trigonal SnEuN2 (space group #156) was studied in PET-OMat-S (machine-learned potential), where its G_H equals 18.74 GPa, its Young's modulus (Voigt–Reuss–Hill average) equals 52.29 GPa, its elastic constant C11 equals 111.9 GPa, its elastic constant C12 equals 68.89 GPa, its elastic constant C13 equals 70.09 GPa and its elastic constant C33 equals 106.5 GPa.